First-principles data

| Compound | Case | Functional | Remark | Result |
|---|---|---|---|---|
| Si(100)-(2×1), with one H on each dimer atom | surface Si atom (bonded to H and 2 Si, and to C of the adsorbate; 0.1 Å above the adsorbate-free surface's top heavy atom) beside reacted acetic acid (inserted into a surface Si-Si bond), coverage 0.85 per nm² | HSE06 ΔSCF on r2SCAN+rVV10 geometries | other products may be lower | Si 2p3/2 core ionization energy (relative to the vacuum level of the surface with no adsorbate, calibrated using one experimental peak) 104.37 eV; Si 2p3/2 binding energy shift relative to the substrate peak 0.46 eV |
| Co(0001) (clean surface) | Mo atom (bonded to 6 F) of intact adsorbed MoF6, adsorbate coverage of 1.19 per nm² | r2SCAN+rVV10 | at best metastable, as a reacted form is lower | min. Mo-F bond distance 1.83 Å; maximum Mo–F bond length 1.99 Å; height above the topmost non-hydrogen atom of the adsorbate-free surface 3.4 Å |
| SiF2-adsorbed hydroxylated α-Al2O3 (0001) surface, 15.3 bridging OH groups/nm² | molecular adsorbate, areal density 0.73 nm⁻² | rev-vdW-DF2//r2SCAN+rVV10 | not checked against measurements | adsorption energy, negative when adsorption is favourable -1.27 eV |
| interstitial hydrogen in amorphous InGaZnO4 | In–H configuration (1.73 Å), 2.42 Å between H and the closest O, charge state q = -1 | DFT (r2SCAN) | a learned potential made the glass; this method's wavenumbers just missed their lab check | highest H vibrational frequency in the harmonic approximation 1773 1/cm; q_Bader(H) -0.38 e |
| polar orthorhombic (Pca21) Hf0.5Zr0.5O2 with Sc on 6.25% of the cation sites and compensating vacancies on 1.56% of the O sites | (111) film at +3% biaxial strain, one quasi-random Hf15Zr15Sc2O63 cell, single domain, axis 1 the long one and 3 along the polarization as counted from fluorite | DFT (r2SCAN) | not checked against measurements | effective piezoelectric coefficient d33,f of a clamped film along the film normal 3.12 pm/V |
| tetragonal (P42/nmc) ZrO2 with Ca on 3.12% of the cation sites, compensating vacancies on 1.56% of the O sites and uncompensated vacancies on 3.12% of the O sites | stress-free, one quasi-random Zr31CaO61 cell | r2SCAN+rVV10 | - | cell volume per cation 33.51 Å^3 |
| elementary step SiCl3CH3* → CH3* + SiCl3* on Si-terminated IrSi(011) (b < a < c setting) | - | rev-vdW-DF2 | not checked against measurements | reaction energy relative to isolated adsorbed species, without coadsorbate interactions -1.32 eV |
| gas-phase dissociative ionization e⁻ + iPr-amd → (CH3)2CHNC(CH3)NC(CH3)2 + H⁺ + 2 e⁻ | parent molecule: the neutral radical of the N,N'-diisopropylacetamidinato ligand | PBE0-D3(BJ)//ωB97X-D3(BJ) | not checked against measurements | reaction threshold energy from thermochemistry at 0 K 15.02 eV |
| beta-Ga2O3 | Cd-on-Ga substitution, 4i Wyckoff site, 6 O neighbours, mean distance 2.00 Å | DFT (r2SCAN) | this charge state isn't settled | Bader charge of the Cd atom in charge state +1 1.47 e; Bader charge of the Cd atom in charge state -1 1.32 e |
| gaseous GeMe3(OAc)⁺ | doublet, cation of: (acetato)trimethylgermane | ωB97X-D3(BJ) | - | smallest angle between Ge–C and Ge–O bonds at the same Ge atom 81 °; widest C–Ge–O angle 148 °; O–Ge–O interatomic angle 67 ° |
| the reaction AlHCl* → AlCl* + H* on Al-terminated Al3Ti(110) | - | rev-vdW-DF2 | this method puts whole depositions too far uphill | reaction energy relative to isolated adsorbed species, without coadsorbate interactions 0.05 eV |
| reaction 1/2 [RuF5]2(g) + 5/8 Si2H6(g) → Ru(s) + 5/4 SiF4(g) + 15/8 H2(g) | - | ωB97M-V with measured sublimation enthalpies | this method missed its lab check | ΔH_r at 298 K -11.67 eV |
| OBO* → BO* + O* on Mo(110) | - | RPBE//rev-vdW-DF2 | - | E_a from the adsorbed reactant 0.63 eV |
| alpha-quartz SiO2 | B–H complex (B_Si–H_i), charge -1, spin 1/2, about C1 symmetry, nucleus: Si with 4 O at 1.58 to 1.63 Å, 2.37 Å from the atom with the most spin | r2SCAN on HSE06 geometries | this charge is never the stable one; the isotropic part lacks core polarization | ²⁹Si Fermi contact term 5.53 MHz; axial component b of the ²⁹Si hyperfine tensor (A∥ = a + 2b) -0.44 MHz |
| the bcc Mo(110) / about 4 Å of melt-quenched MoO2 / bcc Mo(110) junction | the lowest in energy of 3 small samples, listed from the bottom up, close-packed rows parallel | DFT (PBEsol) | the same calculation in r2SCAN missed its lab check; a learned potential made the glass; the film has reacted with the leads | W_sep (rigid) at the weakest rigid cut 2.50 J/m^2; work of separation with relaxation, at the weakest rigid cut 0.54 J/m^2; rigid W_sep between the lower Mo and the MoO2 4.98 J/m^2; rigid work of adhesion of the MoO2/top Mo interface 8.52 J/m^2 |
| one Mo interstitial in carbon-doped oxide (SiCOH) with a methyl-to-Si ratio of 1/3 | for q = 0, averaged over cells with only the lowest-energy site of each counted | r2SCAN+rVV10 on r2SCAN geometries | not checked against measurements; the glass is a bond-switching model | formation energy in the Mo-rich limit (bulk Mo reference) 4.85 eV; dissolution energy with respect to a free Mo atom -1.13 eV |